First-principles data

compound & space group & system & theory & remark & result \\
\hline
Pt₂SSe₃ & Pm, monoclinic & two-dimensional structure, number of layers: 2 & vdW-DF2 & doubtful & E_vac − E_VBM 5.73 eV \\
WIr2Rh & Amm2 & neutral Rh-on-W antisite (site 2 of 2), 32-atom cell, from the pure elements & DFT-HSE06 & doubtful: it includes the strain energy of another functional's geometry & E_form 2.02 eV \\